scalar-relativistic ωB97M-V predicts that the K + Ba system (two neutral atoms in free space) (lowest electronic state found, relative to the separated-atom limit) (remark: not checked against measurements) has a potential energy of interaction with the atoms 2 Å apart of 8.366 eV, a potential energy of interaction with the atoms 2.2 Å apart of 4.830 eV, a potential energy of interaction with the atoms 2.4 Å apart of 2.944 eV, a potential energy of interaction with the atoms 2.6 Å apart of 1.927 eV, a potential energy of interaction with the atoms 2.8 Å apart of 1.345 eV and a potential energy of interaction with the atoms 3 Å apart of 0.981 eV.
scalar-relativistic MP2 predicts that the As + Tl system (two neutral atoms in free space) (lowest electronic state found, relative to the separated-atom limit) (remark: not checked against measurements; lacks spin-orbit coupling, which matters here) has a potential energy of interaction with the atoms 1.1 Å apart of 138.9 eV, a potential energy of interaction with the atoms 1.2 Å apart of 87.31 eV, a potential energy of interaction with the atoms 1.3 Å apart of 55.32 eV, a potential energy of interaction with the atoms 1.4 Å apart of 35.09 eV, a potential energy of interaction with the atoms 1.5 Å apart of 22.09 eV and a potential energy of interaction with the atoms 1.6 Å apart of 13.66 eV.
scalar-relativistic ωB97M-V predicts that the Ca + Tc system (two neutral atoms in free space) (lowest electronic state found, relative to the separated-atom limit) (remark: not checked against measurements) has a potential energy of interaction with the atoms 1.2 Å apart of 46.10 eV, a potential energy of interaction with the atoms 1.3 Å apart of 28.83 eV, a potential energy of interaction with the atoms 1.4 Å apart of 17.66 eV, a potential energy of interaction with the atoms 1.5 Å apart of 10.54 eV, a potential energy of interaction with the atoms 1.6 Å apart of 6.163 eV and a potential energy of interaction with the atoms 1.8 Å apart of 2.150 eV.
scalar-relativistic CCSD(T) predicts that an isolated pair of neutral Cr atoms (lowest electronic state found, relative to the separate atoms) (remark: not checked against measurements) has a potential energy of interaction with the atoms 0.25 Å apart of 6571.1 eV, a potential energy of interaction with the atoms 0.3 Å apart of 4201.3 eV, a potential energy of interaction with the atoms 0.35 Å apart of 2816.4 eV, a potential energy of interaction with the atoms 0.4 Å apart of 1978.1 eV, a potential energy of interaction with the atoms 0.45 Å apart of 1442.7 eV and a potential energy of interaction with the atoms 0.5 Å apart of 1050.2 eV.